1. Y3Ag2Al7 (C2/m), point defect Cd_Al (6-fold site), 1 in 21: HSE06 N(E) within ~0.4 eV of E_F 0.318 states/eV per atom